Calculated properties

Al (space group Fm-3m, cubic), atomic fluorine adsorbed on the (111) surface, unreconstructed, with the B step (close-packed, with a triangular microfacet), on the vicinal (332) surface with terraces 13.1 Å wide, one F per 8.5 Å of step | r2SCAN+rVV10 on rescaled PBEsol geometries (remark: this method missed its lab check) | energetic preference for the best step site over the best terrace site (positive for accumulation at steps) 0.41 eV | change in step energy per unit length on moving F from the terrace to the step -49 meV/Å | log10 of the step-to-terrace site occupancy ratio (most stable site of each, dilute Boltzmann estimate at 25 °C) 7.0 | log10 of the step-to-terrace site occupancy ratio (most stable site of each, dilute Boltzmann estimate at 200 °C) 4.4 | log10 of the step-to-terrace site occupancy ratio (most stable site of each, dilute Boltzmann estimate at 400 °C) 3.1
amorphous InGaZnO4 with 6.9 OH/nm², band of the Ga-O stretch of OH bonded to Ga and Ti (one mode per cell) at the reacting site after the step O-H* + TiCl4 → O-TiCl3* + HCl, 1.2 nm² cell | DFT-PBEsol (remark: not checked against measurements; one small patch, and a learned potential made the glass; the product may have lower forms) | infrared band strength per cell for out-of-plane polarisation 9.3 km/mol
2H-WSe2, selenium-site phosphorus neighboring selenium-site oxygen, 2H polytype, at the measured lattice, charge 0, C1 symmetry, local vibrational mode: the 2nd highest of 7 | hybrid DFT (HSE06) | ν_harm 501 1/cm
GaF3(01-12) at its fivefold site, reaction Ga* + F* + Hdmae(g) → Ga(dmae)* + HF(g) (dmae = 2-dimethylaminoethoxide) at a top Ga atom (originally bonded to 5 F), 2.01 nm² cell | rev-vdW-DF2//r2SCAN+rVV10 (remark: not checked against measurements) | reaction energy ΔE for taking up the ligand -1.33 eV
gas-phase reaction NbCl5(AsH3) → NbCl5 + AsH3 | a collision-limit estimate on CCSD(T)//PBE0-D3(BJ) (remark: not checked against measurements; at the collision or kT/h limit) | upper-bound log10 k(p→∞) at 300 °C, with k in s⁻¹ 13.1
amorphous 3:2:1 indium-gallium-zinc oxide, In atom (bonded to 6 O; 3.81 Å from the defect) at an O vacancy (charge +2; the missing O was bonded to 4 In; nearest metals In at 2.4 Å, In at 2.4 Å, In at 2.6 Å, In at 2.7 Å and Ga at 3.3 Å) | DFT (r2SCAN) (remark: not checked against measurements; a learned potential made the glass; includes a lasting rearrangement of the glass; without the cell's charged background, about 0.2 eV higher per unit of positive charge; with the core hole its sign may differ) | initial-state In 1s core-level binding energy shift relative to the In average in the defect-free film 0.35 eV | initial-state In 1s core-level shift (CLS) from the same atom's binding energy in the pristine structure 0.04 eV
an extra Y atom in hydrogenated amorphous silicon carbonitride (SiCN:H) with 21% H, charge +2, mean over cells' lowest sites | DFT (r2SCAN) (remark: the glass is a bond-switching model; the guest binds to a flaw of the glass in some cells; charge or spin leaves the guest in some cells) | Y Bader charge 2.01 e | net spin magnetization 1 μ_B
oxygen-vacancy–hydrogen complex near the interface of o-HfO2(100) grown on a-SiO2, 0.7 Å into the orthorhombic HfO2 from interface 1 | HISS (remark: one site in one model; a metastable level in HSE06; the passivant doesn't stay bonded at the defect; its depth differs with its charge; the same calculation in HSE06 missed its lab check) | position of the +2/+1 level above the valence-band top of orthorhombic HfO2 2.37 eV
H_i in a-In-W-Zn-O (In:W:Zn = 3:1:2), 155-atom sample no. 1 | DFT (r2SCAN) (remark: a learned potential made the glass; the activation energy is too high, to judge by measurements on In-Ga-Zn oxides) | activation energy for long-range migration out of the deepest trap site, charge +1 1.16 eV
dissociation of adsorbed MoBr4 into adsorbed MoBr3 and Br on I-covered, Si-terminated tetragonal MoSi2(112) (5.6 I nm⁻²), 1.24 nm² cell | RPBE//rev-vdW-DF2 (remark: the surface itself rearranges; the layer rearranges into a higher form than its reference, and a lower one may exist; the search may have missed a lower arrangement of the layer; the reactant is unbound in this method, so this means little) | ETS − EIS, with the adsorbed reactant as initial state 0.92 eV
wurtzite AlN, aluminum-site zinc, charge 0, spin 1/2, about C3v symmetry, nucleus: Al with 4 N at 1.89 to 1.90 Å, 2.89 Å from the atom with the most spin | DD-PBE0 on HSE06 geometries (remark: the isotropic part lacks core polarization) | ²⁷Al isotropic hyperfine coupling constant 6.57 MHz | b(²⁷Al) = (A∥ − A_iso)/2 0.40 MHz
amorphous ternary oxide containing gallium and zinc in a mole ratio of 2 to 1, O atom (bonded to 3 Ga; 3.20 Å from the defect) at an O vacancy holding one H (charge +1; as H on metal; the missing O was bonded to 2 Ga and 1 Zn; nearest metals Ga at 1.8 Å, Zn at 2.1 Å, Ga at 2.7 Å, Ga at 3.6 Å and Ga at 3.6 Å) | HSE06 on r2SCAN geometries (remark: such values missed their lab check; a learned potential made the glass) | NQCC C_Q for ¹⁷O 5.29 MHz
H_i in a-In-Sn-Zn-O (In:Sn:Zn = 3:1:2), mean over 4 sites with 2 In around the site | hybrid DFT (HSE06) (remark: a learned potential made the glass; probably too shallow; leaves out levels buried in the valence band) | filled Kohn-Sham level of H relative to the conduction band minimum, charge -1 -1.77 eV
α-Al2O3, oxygen vacancy defect neighboring oxygen-site carbon, net spin 1 μB at charge -1 and 0 μB at charge -2, in a metastable form at charge -2 | DD-r2SCAN (remark: such barriers missed their lab check, and real ones can be far lower) | electron capture barrier Eb (classical, CCD, initial charge state q = -1) 0.80 eV | ΔEb for e⁻ capture (Marcus), initial charge state -1 0.75 eV
alpha-quartz GeO2 (space group P3121), interstitial Ag | r2SCAN with HSE06 band edges (remark: a lower state may be missing; less sure for a partly filled d or f shell; an unsure finite-size correction; the host's gap may be too narrow) | (+1/+2) charge transition level above the VBM 1.22 eV | (+1/+2) charge transition level below the CBM 4.27 eV
bare Mo(110) slab, C atom (in CO; bonded to O, and to 3 Mo of the surface) of the adsorbed product of the step CCTBA → CO* + C11H10Co2O5* (CCTBA dissociates at its Co-C bond), coverage 0.89 per nm² | r2SCAN ΔSCF on r2SCAN+rVV10 geometries (remark: not checked against measurements; the product may have lower forms) | core-level C 1s binding-energy shift (relative to C bonded to O and Co in gaseous CCTBA, a mean over 6 such atoms, after adding the adsorbate-free surface's work function) -4.09 eV | initial-state part of the C 1s shift (relative to C bonded to O and Co in gaseous CCTBA, a mean over 6 such atoms, after adding the adsorbate-free surface's work function) -0.68 eV | final-state (screening) part of the C 1s shift (relative to C bonded to O and Co in gaseous CCTBA, a mean over 6 such atoms, after adding the adsorbate-free surface's work function) -3.41 eV